Computed values

| Crystal | Symmetry | System | Theory | Remark | Result |
|---|---|---|---|---|---|
| the reaction MoOCl3* → MoCl3* + O* on Mo(110) | - | - | harmonic transition-state theory on optB88-vdW//rev-vdW-DF2 | the same calculation in rev-vdW-DF2 missed its lab check on barriers; it probably has a faster way to split; further bonds break past the saddle | log10 of the forward rate constant in s⁻¹ at 200 °C 7.0; log10 of the forward rate constant in s⁻¹ at 300 °C 8.0; log10 of the forward rate constant in s⁻¹ at 400 °C 8.7; base-10 logarithm of the per-site reverse rate constant in s⁻¹ at 300 °C and unit coverages 8.6; log10 of the reaction probability per incident gas molecule at 300 °C 0.0 |
| amorphous In-Ga-Zn-O (In:Ga:Zn = 3:1:1) | - | In atom (bonded to 6 O; 3.66 Å from the defect) at an O vacancy holding two H (charge 0; as two H on metals; the missing O was bonded to 3 In and 1 Ga; nearest metals Ga at 1.8 Å, In at 2.3 Å, In at 2.7 Å, In at 2.7 Å and In at 3.4 Å) | r²SCAN | not checked against measurements; a learned potential made the glass; with the core hole its sign may differ | initial-state In 1s core-level binding energy shift relative to the In average in the defect-free film -0.26 eV; initial-state In 1s core-level binding energy shift relative to the same atom in the defect-free structure -0.23 eV |
| bare InP(001)(2×4) mixed-dimer surface | - | neutral N atom on P's site, A = 2.77 nm² per surface cell | r²SCAN+rVV10 | this method missed its lab check; includes a rearrangement of the surface | segregation energy from the seventh atomic layer to the top atomic layer (negative if favourable) 0.34 eV |
| Σ27 (552)[1-10] symmetric tilt grain boundary in bcc Ta | - | - | r²SCAN | not checked against measurements; may depend on the cell's size | W<sub>sep</sub> 4.34 J m⁻² |
| amorphous InGaZnO<sub>4</sub> bearing 6.9 OH groups per square nanometer | - | Cl atom (in Cl5Si2; bonded to Si; one of 5 alike) of the adsorbed product of the step O-H* + Si2Cl6 → O-Si(SiCl3)Cl2* + HCl (SiCl3 = trichlorosilyl), adsorption density 0.86 nm⁻² | PBEsol ΔSCF on r²SCAN+rVV10 geometries | its lab check passed, but had no case like this; one small patch, and a learned potential made the glass; the surface is metastable, as it has a lower form; the product may have lower forms | Cl 2p3/2 BE (vs. E<sub>vac</sub> of the adsorbate-free surface, one-point calibration to experiment) 205.01 eV |
| F at the coincidence interface of Mo(110) with Ti(0001) | - | one solute atom per 1.05 nm², matched at 15:14 surface cells, rotated by 0.4°, Ti strained by 1.4% and -0.6% | GGA-PBEsol | not checked against measurements; an idealized interface, with no sites tried inside the Ti; the partner has distorted; a lower, rearranged form isn't counted | segregation energy at the most stable site, relative to a substitutional site in bulk Mo (negative = favorable segregation) -4.83 eV |
| Au substituting for Mo in free-standing monolayer 2H-MoTe<sub>2</sub> | - | - | HSE06 | such values missed their lab check | charge-state transition level (+/2+) referenced to the VBM -0.34 eV; charge-state transition level (+/2+) under the CBM 1.91 eV; ε(+2/+1) − E<sub>vac</sub> -5.56 eV; charge-state transition level (0/+) referenced to the VBM 0.23 eV; charge-state transition level (0/+) under the CBM 1.34 eV; ε(+1/0) − E<sub>vac</sub> -4.98 eV |
| hydroxylated monoclinic ZrO2(-111), with 2.3 terminal OH, 2.3 bridging OH and 2.3 H2O per nm² | - | etch step *Zr + *OH + HCl(g) → *Zr-Cl + H2O(g) (HCl turning OH into H2O), simulation cell of 1.33 nm² | rev-vdW-DF2//r²SCAN+rVV10 | not checked against measurements; no saddle was found | overall activation energy (maximum energy rise from any state to any later state, desorption included) 1.05 eV |
| amorphous Ir65Si35 | - | melt-quenched | LDA on PBEsol geometries | not fully relaxed; a learned potential made the glass | Fermi-level density of states 0.56 states/(eV atom) |
| a shorted capacitor of wurtzite AlN (0001) between Al-ended CoAl(001) electrodes | - | 8 cation planes thick, CsCl-type CoAl strained to fit the film, abrupt single-domain model | r²SCAN+rVV10 | not checked against measurements | second in-plane principal strain ε<sub>2</sub> of the electrode lattice-matched to the film (tension positive) -4.7 %; major principal strain imposed on the electrode to fit the film (positive in tension) -3.7 % |
| free-standing (0001) film of 2 cation layers cut from hexagonal (P-3m1) La2O3 | - | indices based on a 3.9 × 3.9 × 6.1 Å unit cell, bare surfaces | r²SCAN+rVV10 | not checked against measurements; the k-mesh can miss a band edge | electron affinity from the bulk CBM, averaged over both surfaces 1.77 eV |
| antipolar orthorhombic (Pbca) Hf<sub>0.5</sub>Zr<sub>0.5</sub>O<sub>2</sub> doped with 6.25 cat.% Ce | - | epitaxially strained to the (001) plane of the polar phase at -1% biaxial strain, in its own lowest-energy orientation, single Hf<sub>15</sub>Zr<sub>15</sub>Ce<sub>2</sub>O<sub>64</sub> SQS | r²SCAN | not checked against measurements | shortest lattice parameter of the pseudocubic cell 5.028 angstrom; intermediate pseudocubic lattice parameter 5.130 angstrom; longest pseudocubic lattice parameter 5.233 angstrom |
| second transition state in the aqueous oxidation of the Si-Si bond of SiH2(OH)-SiH2SiH3 (a cluster model of silicon) by HO2⁻ | - | 3 further explicit waters, etchant at 1 mol/L, multistep oxidation; at this point: Si-O forms, Si-Si breaks, O-O breaks and H transfer | B3LYP-D4/C-PCM | - | internuclear distance of the scissile Si–Si bond to the leaving group 2.513 angstrom; abs(ν<sub>imag</sub>) 341 cm⁻¹ |
| amorphous In-Ga-O with In:Ga = 1:1 | - | O atom (bonded to 3 Ga; 2.55 Å from the defect) at interstitial H (charge -1; as H on metal; nearest metals Ga at 1.6 Å, Ga at 2.0 Å, Ga at 2.8 Å, In at 3.2 Å and In at 3.2 Å) | r²SCAN | such values missed their lab check; a learned potential made the glass; usually not the lowest form at this charge | C_Q (e²qQ/h) of ¹⁷O 4.29 MHz; asymmetry parameter η of the electric field gradient tensor 0.72 |
| the reaction AlH2(N(CH3)3)* → AlH2* + N(CH3)3* on Al-terminated γ-TiAl(110) | - | - | harmonic transition-state theory on optB88-vdW//rev-vdW-DF2 | the same calculation in rev-vdW-DF2 missed its lab check on barriers | log10 of the forward rate constant in s⁻¹ at 200 °C 7.9; log10 of the forward rate constant in s⁻¹ at 300 °C 8.9; log10 of the forward rate constant in s⁻¹ at 400 °C 9.6; base-10 logarithm of the per-site reverse rate constant in s⁻¹ at 300 °C and unit coverages 8.6 |
| solid Ga(C3H9OP)Cl3 (C3H9OP has SMILES CP(C)(C)=O) | - | molecular crystal, space group Cc, 2 formula units per primitive cell | rev-vdW-DF2 | - | mean distance between bonded gallium and chlorine atoms 2.188 angstrom; mean distance between bonded gallium and oxygen atoms 1.862 angstrom; closest approach of chlorine and hydrogen atoms in different molecules 2.69 angstrom; closest approach of chlorine and carbon atoms in different molecules 3.60 angstrom; closest approach of chlorine and oxygen atoms in different molecules 3.40 angstrom; closest approach of gallium and chlorine atoms in different molecules 4.24 angstrom |
| amorphous SiO<sub>2</sub> surface bearing 4.1 OH groups per nm² | - | reaction O-H* + HfCp2Cl2 → O-Hf(C5H5)Cl2* + CpH (HfCp2Cl2 = dichlorobis(cyclopentadienyl)hafnium) at a full inhibitor layer of bis(dimethylamino)dimethylsilane (bound by SiMe2(NMe2)2 + H* → SiC4H12N* + C2H7N; 2.1 per nm²), lateral cell area 1.45 nm², under 10 Pa of gas | transition-state theory on r²SCAN+rVV10 | not checked against measurements; one patch of a glass that a learned potential made; the slab has a lower form; with estimated vibrations | log10 of the prefactor of the reaction from the adsorbed state in s⁻¹ at 250 °C 10.6; log10 k<sub>fwd</sub> (k<sub>fwd</sub> in s⁻¹, adsorbed reactant) at 250 °C -10.9 |
| amorphous TiO<sub>2</sub> surface bearing 4.1 OH groups per nm² | - | reaction O-H* + Hf(NMe2)4 → O-Hf(NMe2)3* + HNMe2 (Hf(NMe2)4 = tetrakis(dimethylamido)hafnium) at a full inhibitor layer of 3-hexyne (bound by hexyne + H* → C6H11*; 2.7 per nm²), less one molecule per cell,, A = 1.46 nm² per cell | rev-vdW-DF2//r²SCAN+rVV10 | not checked against measurements; one patch of a glass that a learned potential made; the top may be a constrained point on the way into the layer | TS energy relative to separated reactants -0.25 eV; inhibitor-induced shift in transition-state energy (inhibited minus uninhibited surface, each at its best site) 1.51 eV |
| gaseous GaHCl | - | name: chlorohydridogallium | ωB97X-D3(BJ) | - | net atomic charge of gallium in the Hirshfeld scheme 0.34 e; net atomic charge of hydrogen in the Hirshfeld scheme -0.10 e; net atomic charge of chlorine in the Hirshfeld scheme -0.24 e; unpaired spin population on gallium from Hirshfeld analysis 0.72; unpaired spin population on hydrogen from Hirshfeld analysis 0.17; unpaired spin population on chlorine from Hirshfeld analysis 0.11 |
| removal of PH<sub>3</sub> from gaseous GaCl<sub>2</sub>(PH<sub>3</sub>) to leave GaCl<sub>2</sub> | - | - | CCSD(T)//ωB97X-D3(BJ) | not checked against measurements | bond strength (BDE, 0 K) 0.43 eV |
| TiSi2 | Cmcm | randomly placed Si vacancies, 12.1 per 100 lattice sites, or 18% of the Si sites | GGA-PBEsol | - | ρ 3.85 g/cc; (V − V<sub>perfect</sub>)/V<sub>perfect</sub> at equal number of lattice sites (uncertainty ≥ 0.5 pp) -3.3 % |
| wurtzite AlN with Mg on 25% of the cation sites and Ge on 25% of the cation sites | - | stress-free, one quasi-random Al24Mg12Ge12N48 cell | GGA-PBEsol | the same calculation in r2SCAN+rVV10 missed its lab check | ε<sub>∞</sub>,⊥ 4.99; high-frequency relative permittivity ε<sub>∞</sub> along c 5.20 |
| the gas-phase dissociation FeOF2 → FeF2 + O | - | - | r²SCAN-D4//ωB97X-D3(BJ) | not checked against measurements; the double hybrid and the other functionals disagree | bond strength (BDE, 0 K) 3.21 eV |
| TiN(111) surface with a full O monolayer at bulk-continuation N sites, one in three O present as O-H | - | reaction C5H13O3Si* + H* → C5H14O3Si at a full inhibitor layer of trimethoxy(propyl)silane (bound by Si(nPr)(OMe)3 + H* → SiC5H13O2* + CH4O; 1.8 per nm²), A = 1.62 nm² per cell | transition-state theory on rev-vdW-DF2//r²SCAN+rVV10 | r2SCAN+rVV10 missed its lab check on layers' densities and losses; with estimated vibrations | log10 of the net rate per site in s⁻¹ at 150 °C, ignoring competing reactions -17.0; log10 of the net rate per site in s⁻¹ at 250 °C, ignoring competing reactions -9.9; log10 of the net rate per site in s⁻¹ at 350 °C, ignoring competing reactions -5.1; log10 of the net rate per site in s⁻¹ at 450 °C, ignoring competing reactions -1.7 |
| amorphous In-Ga-Zn-O (In:Ga:Zn = 2:1:3) | - | Zn atom (bonded to 4 O at 1.97 to 2.02 Å), defect-free, melt-quenched sample 1 | r²SCAN | such values missed their lab check; a learned potential made the glass | electric quadrupole interaction constant C_Q(⁶⁷Zn) 21.1 MHz; asymmetry parameter η of the electric field gradient tensor 0.67 |
| vitreous CaMgSi<sub>2</sub>O<sub>6</sub> | - | reaction Si-O + H2O → Si-OH + H-O of one molecule with one Si-O bond, one bond selected for low E<sub>TS</sub>, r = 1.7 Å, CN(attacked Si) = 5 O, CN(leaving O) = 2 Si, θ(Si–O–Si) = 126° | r²SCAN+rVV10 | barely checked against measurements; a learned potential made the glass; other bonds change too; probably about 0.2 eV too low, to judge by coupled cluster on molecules; the search is unsure in glasses with a metal | transition-state energy relative to the gas-phase molecule and pristine glass -0.28 eV |
| β-Ga2O3 | C2/m | Te on O's site, on the O site with 3 Ga neighbours at a mean 1.91 Å, net spin 0 μB at charge +4 and 1 μB at charge +3 | r²SCAN | the same atoms are lower as another defect; a lower electronic state was found; one charge is never the lowest (negative U); one vibration describes it poorly; the host also self-traps holes; from an extrapolated curve; such barriers missed their lab check, and real ones can be far lower | Marcus-theory energy barrier to hole capture, initial charge +3 0.08 eV |
| InGaZnO<sub>4</sub>:Sn (R3m) at a doping concentration of 7.7×10²⁰ cm⁻³ (6.25% of Ga replaced) | - | crystal with separate Ga and Zn layers, neutral dopants in a periodic supercell, undoped r2SCAN lattice parameters, without SOC | LAK on r²SCAN geometries | the same calculation in HSE06 missed its lab check | Burstein–Moss shift ΔE<sub>BM</sub> (undoped host, rigid bands, same electron concentration) 0.979 eV; electron effective mass from the plasma frequency (undoped host, rigid bands, same n) 0.394 m₀; ħω_p (unscreened, undoped host in the RBA, equal electron density) 1.64 eV |
| Ru(0001) with a terrace O coverage of 1.0 nm⁻² | - | etch step *Ru + *O → RuO(g) (the Ru is an adatom, and takes O from the terrace), surface area of 1.01 nm² per cell | rev-vdW-DF2//r²SCAN+rVV10 | not checked against measurements; its electronic state is in doubt | reaction energy with the products still adsorbed 0.18 eV; ΔE<sub>rxn</sub> with the product adsorbed in its lowest-energy form found -0.03 eV |
| dissociative electron capture by gaseous Nb(SH)<sub>2</sub> to form the Nb(SH)⁻ anion and neutral SH | - | - | ωB97M-V//ωB97X-D3(BJ) | not checked against measurements; a ground state's spin is unsure | thermodynamic threshold (T = 0 K) 2.77 eV |
| the gas-phase protolysis MoO2F2 + HI → MoO2FI + HF | - | - | CCSD(T)//ωB97X-D3(BJ) | the same calculation in ωB97M-V missed its lab check on activation energies; its basis overbinds saddles with such heavy atoms, so the barrier is probably too low | Δ‡H at 298 K (singlet PES, referenced to separated reactants) 39.3 kJ/mol |
| clean Si(111)-2×2 with adatoms | - | band of the Si-H stretch of SiH bonded to three Si (one mode per cell) at the reacting site after the step GeH4(g) → GeH3* + H* (at an adatom and the nearest rest atom (bare Si and bare Si)), in-plane cell area of 1.5 nm² | r²SCAN+rVV10 | not checked against measurements; this method's intensities are noisy on Si and Ge, and weak ones by twofold or more; the product may have lower forms | IR intensity per cell with the field normal to the surface 8.4 km/mol |